Crystal; Functional; Remark; Atomic adsorption energy with respect to the isolated atom (negative means binding) [eV]
a single Al adatom on Al(111) with Mn in a quarter of its top layer; PBEsol; "the same calculation in r2SCAN+rVV10 missed its lab check on metal adatoms; the adatom is metastable, as it's lower once it enters or rearranges the surface; the adatom is partly embedded, or the surface buckles under it; the added element's arrangement is assumed"; -3.789
isolated Al_ad on Pt(111) (biaxial tension, ε = 3%); PBEsol; the same calculation in r2SCAN+rVV10 missed its lab check on metal adatoms; -5.392
single oxygen atom on the (110) face of rhodium; r2SCAN+rVV10; "not checked against measurements; the slab's magnetism may be an artefact"; -5.071
isolated Zn adatom on Cl-covered Si(111) (Cl bound 1:1 to the top-layer Si atoms); HSE06+D3(BJ)//r2SCAN+rVV10; the same calculation in r2SCAN+rVV10 missed its lab check on metal adatoms; -0.196